DFT results

compound, case, theory, remark, gas-phase electronic contribution to ΔG‡ at 25 °C [kJ mol⁻¹], continuum solvation contribution to ΔG‡ at 25 °C [kJ mol⁻¹], ΔZPVE term in ΔG‡ (25 °C) [kJ mol⁻¹], thermal contribution to the activation enthalpy (excluding zero-point energy) at 25 °C [kJ mol⁻¹], entropic contribution (−TΔS‡) to the Gibbs free energy of activation at 25 °C [kJ mol⁻¹]
reaction of the OH⁻ anion with SiF3–OSi(OH)F2 (model compound for SiO2) that cleaves the Si–O linkage in water, "3 further explicit waters, etchant at 1 mol/L, associative path", ωB97M-V/SMD//B3LYP-D4, this method missed its lab check, 113.8, -49.6, -9.7, -5.4, 12.5
hydrolytic cleavage of the silicon–oxygen bond of the SiO2 model compound Si(OH)3-OSiH3 facilitated by aqueous H2SO4, "3 further explicit waters, etchant at 1 mol/L, its parts already together, associative path", ωB97M-V/SMD//B3LYP-D4, this method missed its lab check, -58.5, 65.4, 10.3, -1.4, 56.8
oxidative attack of aqueous peroxyacetic acid on the Si–Ge bond of the Si(OSiH3)3-GeH3 cluster used to model SiGe below its native oxide, "3 further explicit waters, etchant at 1 mol/L, multistep oxidation", ωB97M-V/SMD//B3LYP-D4, this method missed its lab check; ωB97M-V's barriers for Ge and SiGe are far above those from measured etch rates, 17.4, -6.3, 7.6, -5.1, 72.8
reaction of the HF2⁻ anion with B(OH)2–OB(OH)2 (model compound for B2O3) that cleaves the B–O linkage in water, "3 further explicit waters, etchant at 1 mol/L, associative path", ωB97M-V/SMD//B3LYP-D4, this method missed its lab check, -67.0, 44.7, 12.5, -3.2, 60.2
the aqueous cleavage of the Si-Sn bond of SiH2(OH)-SnH3 (a cluster model of SiGeSn) by F⁻, "3 further explicit waters, etchant at 1 mol/L, direct path with no adduct", ωB97M-V/SMD//B3LYP-D4, this method missed its lab check; a lower path may exist, -107.4, 85.4, 13.1, -4.3, 61.7
reaction of the OH⁻ anion with Si(OH)3–OSiH3 (model compound for SiO2) that cleaves the Si–O linkage in water, "4 further explicit waters, etchant at 1 mol/L, associative path", ωB97M-V/SMD//B3LYP-D4, this method missed its lab check, 31.0, 21.1, 2.0, -4.6, 11.7
Zr-N bond-breaking reaction in wet etching of an oxidized zirconium nitride surface (modeled as the cluster Zr(OH)3-NH2) by aqueous OH⁻, "3 further explicit waters, etchant at 1 mol/L, hydrolysis", ωB97M-V/SMD//B3LYP-D4, "this method missed its lab check; the metal has fewer neighbors than in many solids, so may react far more easily than its film; the metal may hold too few waters; ωB97M-V's barriers on metals are below measured ones", -8.5, 42.3, 2.2, -3.3, 7.3
the aqueous cleavage of the Ge-Si bond of GeH(GeH3)(SiH3)-SiH3 (a cluster model of SiGe) by HF2⁻, "3 further explicit waters, etchant at 1 mol/L, direct path with no adduct", ωB97M-V/SMD//B3LYP-D4, this method missed its lab check; ωB97M-V's barriers for Ge and SiGe are far above those from measured etch rates, 81.2, 44.6, -8.0, 5.2, 44.3